Calculated properties

formula  symmetry  system  theory  result
InGa$_3$Al$_2$N$_6$  R3  (11$\bar{2}$0)-plane biaxial strain: -3%, cell clamped out of plane  PBEsol+D3  theoretical smallest direct gap 2.396 eV
CdSiP2  I-42d  -1.6% uniaxial strain along [110]  HSE06  electron effective mass 0.32 m_e